Calculations on Pb substituting for Ti in Ti2VO5 (space group C2/c) (1 in 8) with r2SCAN+rVV10 (remark: doubtful: it includes the strain energy of another functional's geometry) yield a substitution energy of 6.01 eV.